vacuum-separated Hf0.5Zr0.5O2 (011) slab containing 8 cation planes and constructed from the non-centrosymmetric orthorhombic structure (space group Pca2_1), polar axis along c, alternating Hf and Zr planes, 3 H2O adsorbed on each surface and 1 H⁺ transferred from the positive to the negative surface per 37 Å² cell by PBEsol on r2SCAN+rVV10 geometries (remark: not checked against measurements) -> γ_surf (mean of both faces, relative to the crystal and free H2O at 0 K) -0.3 J/m2, energy above the monoclinic bulk (space group P21/c), with H2O referenced to the free molecule at 0 K -18.1 meV per cation